DFT results

Compound  Space group  System  experimental value  Theory  Remark  Result
MgZn4S5  P21  -  -  r²SCAN  -  E_f -1.08 eV per atom
monoclinic In₄GaTe₅  Cm  -  -  HSE06  -  calculated minimum direct energy gap 1.07 eV; calculated band gap in the presence of spin-orbit coupling 0.95 eV
hexagonal Sr₆RhCu₅As₆  P6̄2m  -  -  HSE06  -  calculated band-gap energy 0.00 eV
Sr2IrO4  P-62m  -  -  r²SCAN  -  theoretical density 7.55 g/cc; signed distance to the hull of all other phases (positive above) 75 meV atom⁻¹; cohesion energy 5.28 eV per atom
Li2MoTe2  R-3c  (10-14) surface  -  r2SCAN+rVV10  -  surface energy γ 0.31 J/m^2
tetragonal MnFe₃Al₄  I4/mmm  -  -  r²SCAN  -  site magnetic moment (max.) 3.19 μ_B; saturation magnetic polarisation J_s 0.65 T; absolute spin polarisation at the Fermi level 30 %; energy change from FM to the most stable non-FM ordering -90 meV per magnetic atom
monoclinic Ta₂₀C₁₉(4 0 1̄) surface  C2/m  -  -  r²SCAN  -  vacuum work function 3.56 eV
trigonal NaTi₉Ta₄NS₂₅  P3  -  -  r²SCAN  -  E_f -1.42 eV per atom
SrCaO2  R-3m  -  -  G0W0@r2SCAN (with r2SCAN's spin-orbit coupling added)  -  calculated lowest direct energy gap at the G0W0 level including spin–orbit interaction 6.15 eV; calculated energy difference between the lowest direct and fundamental quasiparticle gaps (G₀W₀ including spin–orbit coupling) 0.28 eV
monoclinic (NH₄)₃Ti₄O₆F₇  C2  -  -  G0W0@r2SCAN  -  bandgap calculated with G0W0 4.53 eV
monoclinic ZnHf₆N₃(3 0 2̄) surface  P2₁/m  -  -  r²SCAN  -  vacuum work function 3.63 eV
cubic PrIrTe(1 1 0) surface  F4̄3m  -  -  r2SCAN+rVV10  4f levels left out  ionization potential 3.54 eV
tetragonal ZnIn₂GeN₄  I4̄  -  -  r2SCAN+rVV10  -  mean atomic volume 13.2 Å³/atom
trigonal YCuSe₂  P3m1  -  -  r²SCAN  -  clamped-ion permittivity ε_∞ computed with the r2SCAN functional 8.57
orthorhombic BaCaSn₂(0 0 1) surface  Pmmn  -  -  r²SCAN  -  vacuum work function 1.60 eV
orthorhombic YAlO₃ (yttrium orthoaluminate)  Pbcm  -  YAlO3 (perovskite, Pnma): formation enthalpy -1813.4 kJ/mol (298 K)  r²SCAN  -  E_f -3.61 eV per atom